First-principles data

wurtzite ZnO (P6_3mc, No. 186), Cu at the Zn position next to S at the O position (Cu_Zn–S_O), charge +1, spin 1, about Cs symmetry, nucleus: Zn with 4 O at 1.94 to 2.03 Å, 3.03 Å from the atom with the most spin | PBEsol on HSE06 geometries (remark: another electronic state than HSE06's) | quadrupole coupling eQVzz/h of ⁶⁷Zn: 13.3 MHz | net spin on the atom (in its Voronoi cell): 0.009 electrons